DFT results

formula, symmetry, system, theory, result
zincblende AlP, -, -, PET-OMAD-S (machine-learned potential), G_Hill 42.97 GPa; E_VRH 109.9 GPa; elastic modulus C11 121.3 GPa; elastic modulus C12 63.67 GPa; elastic modulus C44 56.20 GPa; Poisson's ratio (Voigt–Reuss–Hill average) 0.279
matlockite (PbFCl), P4/nmm, -3% uniaxial strain along [001], GGA-PBEsol, average Poisson strain 1.111 %